ωB97M-V/C-PCM//B3LYP-D4 predicts that the aq. reaction forming TiF2Cl(OH) plus Ti(OH)4 from HCl plus Ti(OH)3(OTiF2(OH)) (undissociated molecules at 1 mol/L in pure water, no explicit solvent) (remark: checked against only a few measurements) has a change in Gibbs energy on reaction at 25 °C of 2.3 kJ/mol.
ωB97M-V/SMD//B3LYP-D4 predicts that the solution-phase reaction NH2OH + GeH2(SiH3)2 → GeH(ONH2)(SiH3)2 + H2 (solvent: water) (undissociated molecules at 1 mol/L in pure water, no explicit solvent) (remark: checked against only a few measurements) has a change in Gibbs energy on reaction at 25 °C of 15.7 kJ/mol and a ΔE_rxn (electronic) of 18.0 kJ/mol.
ωB97M-V/C-PCM//B3LYP-D4 gives the solution-phase reaction HF + SiF(OH)2(GeH3) → SiF2(OH)2 + GeH4 (solvent: water) (undissociated molecules at 1 mol/L in pure water, no explicit solvent) (remark: checked against only a few measurements) a change in Gibbs energy on reaction at 25 °C of -141.4 kJ/mol.
ωB97M-V/SMD//B3LYP-D4 gives the solution-phase reaction NH2OH + Ge(SiH3)4 → Ge(ONH2)(SiH3)3 + SiH4 (solvent: water) (undissociated molecules at 1 mol/L in pure water, no explicit solvent) (remark: checked against only a few measurements) a change in Gibbs energy on reaction at 25 °C of 20.2 kJ/mol and a ΔE_rxn (electronic) of 28.5 kJ/mol.
PBE0-D3(BJ)/SMD//B3LYP-D4 predicts that the solution-phase reaction HCl + Hf(OH)(OSiH3)3 → SiH3(OH) + HfCl(OH)(OSiH3)2 (solvent: water) (undissociated molecules at 1 mol/L in pure water, no explicit solvent) (remark: checked against only a few measurements) has a change in Gibbs energy on reaction at 25 °C of -23.3 kJ/mol.
DLPNO-CCSD(T)/CBS//B3LYP-D4 plus ωB97M-V/SMD solvation gives the aqueous reaction H2O2 + Hf(OH)3(OHfF3) → HfF3(OOH) + Hf(OH)4 (undissociated molecules at 1 mol/L in pure water, no explicit solvent) (remark: checked against only a few measurements) a change in Gibbs energy on reaction at 25 °C of 11.1 kJ/mol.
PBE0-D3(BJ)/SMD//B3LYP-D4 predicts that the solution-phase reaction SiH2F(SiH3) + H2O2 → H2O + SiHF(OH)(SiH3) (solvent: water) (undissociated molecules at 1 mol/L in pure water, no explicit solvent) (remark: checked against only a few measurements) has a change in Gibbs energy on reaction at 25 °C of -432.0 kJ/mol.
DLPNO-CCSD(T)/CBS//B3LYP-D4 plus ωB97M-V/SMD solvation gives the reaction of H3PO4 with Ga(OH)2(OGaCl2(H2O))(H2O) in water to give P(O)(OH)2(OGaCl2(H2O)) and Ga(OH)3(H2O) (undissociated molecules at 1 mol/L in pure water, no explicit solvent) (remark: checked against only a few measurements) a change in Gibbs energy on reaction at 25 °C of 7.8 kJ/mol.
ωB97M-V/SMD//B3LYP-D4 predicts that the aqueous reaction HBr + Cd(OH)(SeH)(H2O)2 → CdBr(OH)(H2O)2 + SeH2 (undissociated molecules at 1 mol/L in pure water, no explicit solvent) (remark: checked against only a few measurements) has a change in Gibbs energy on reaction at 25 °C of -48.2 kJ/mol and a ΔE_rxn (electronic) of -48.5 kJ/mol.
PBE0-D3(BJ)/SMD//B3LYP-D4 gives the aqueous reaction H2O + Sn(OH)3(NHSnF3) → Sn(OH)3(NH2) + SnF3(OH) (undissociated molecules at 1 mol/L in pure water, no explicit solvent) (remark: checked against only a few measurements) a change in Gibbs energy on reaction at 25 °C of -6.3 kJ/mol.
PBE0-D3(BJ)/SMD//B3LYP-D4 gives the step SiF3(Si(GeH3)(SiH3)2) + H2O → SiF3(OH) + SiH(GeH3)(SiH3)2 in aqueous medium (undissociated molecules at 1 mol/L in pure water, no explicit solvent) (remark: checked against only a few measurements) a change in Gibbs energy on reaction at 25 °C of -87.2 kJ/mol.
ωB97M-V/C-PCM//B3LYP-D4 gives the solution-phase reaction Si(OH)2(NH2)2 + H2O2 → NH3 + Si(OH)2(NH2)(OOH) (solvent: water) (undissociated molecules at 1 mol/L in pure water, no explicit solvent) (remark: checked against only a few measurements) a change in Gibbs energy on reaction at 25 °C of -32.7 kJ/mol.
DLPNO-CCSD(T)/CBS//B3LYP-D4 plus ωB97M-V/SMD solvation gives the aqueous reaction HF + Si(OH)3(Ge(SiH3)3) → SiF(OH)3 + GeH(SiH3)3 (undissociated molecules at 1 mol/L in pure water, no explicit solvent) (remark: checked against only a few measurements; the continuum hydrates HF too weakly) a change in Gibbs energy on reaction at 25 °C of -132.8 kJ/mol.
ωB97M-V/SMD//B3LYP-D4 predicts that the solution-phase reaction NH2OH + SiF(OH)2(CH2SiH3) → SiH3(CH3) + SiF(OH)2(ONH2) (solvent: water) (undissociated molecules at 1 mol/L in pure water, no explicit solvent) (remark: checked against only a few measurements) has a change in Gibbs energy on reaction at 25 °C of -75.2 kJ/mol and a ΔE_rxn (electronic) of -74.7 kJ/mol.
PBE0-D3(BJ)/SMD//B3LYP-D4 gives the solution-phase reaction S(O)2(OH)(OOH) + GeH(OH)(GeH3)2 → H2SO4 + GeH(OH)(GeH3)(OGeH3) (solvent: water) (undissociated molecules at 1 mol/L in pure water, no explicit solvent) (remark: checked against only a few measurements) a change in Gibbs energy on reaction at 25 °C of -372.7 kJ/mol.
ωB97M-V/C-PCM//B3LYP-D4 predicts that the aqueous reaction HF + Ge(OH)(GeH3)2(OGeH3) → GeH3(OH) + GeF(OH)(GeH3)2 (undissociated molecules at 1 mol/L in pure water, no explicit solvent) (remark: checked against only a few measurements) has a change in Gibbs energy on reaction at 25 °C of -32.2 kJ/mol.